First-principles data

According to DFT-HSE06, neutral antisite Pd on the Hf sublattice in tetragonal HfPdCu (space group P4/nmm) (24-atom cell, chemical potentials of the pure elements) (remark: doubtful: it includes the strain energy of another functional's geometry) has a formation energy of 1.79 eV.
At the DFT-PBEsol level, a neutral Nb vacancy (next to 1 Pd and 7 Ta) in orthorhombic Ta5Nb6Pd (space group Immm) (24-atom cell, chemical potentials of the pure elements) (remark: doubtful: it relaxed to a cell whose proportions differ from the given one's by over 8%) shows a formation energy of 3.37 eV.
At the DFT-HSE06 level, neutral interstitial F in triclinic GeBiTe3 (space group P-1) (30-atom cell, chemical potentials of the pure elements) (remark: doubtful: it includes the strain energy of another functional's geometry) shows a formation energy of -3.31 eV.
According to DFT-r2SCAN, a neutral native In interstitial in monoclinic In2Ga2BAs5 (space group Cm) (50-atom cell, chemical potentials of the pure elements) has a formation energy of 1.90 eV.